DFT results

| crystal | symmetry | method | remark | E_mix (ref. CdHgZn3Se5 and CdHgMg3Se5, both R3m) [meV/atom] |
|---|---|---|---|---|
| Cd2Hg2Mg3Zn3Se10 | Pm | HSE06 | doubtful: it includes the strain energy of another functional's geometry | 3.817 |